Computed values

a-InGaZnO4 (low density, 4.75 g/cc), O atom (bonded to 2 In, 1 Ga and 1 Zn; 2.59 Å from the defect) at an O vacancy holding one H (charge +1; as H on metal; the missing O was bonded to 2 Ga and 1 Zn; nearest metals Zn at 2.0 Å, Ga at 2.5 Å, Ga at 3.3 Å, In at 3.6 Å and In at 3.7 Å); HSE06 on r²SCAN geometries (remark: such values missed their lab check; a learned potential made the glass; includes a lasting rearrangement of the glass); NQCC C_Q for ¹⁷O: 4.71 MHz